| Crystal | Symmetry | Method | Remark | Energy of mixing from Ta2VN3 and Ta2NbN3 in the P-6 structure [meV/atom] |
|---|---|---|---|---|
| Ta4NbVN6 | P-6 | optB88-vdW | doubtful: it includes the strain energy of another functional's geometry | -0.839 |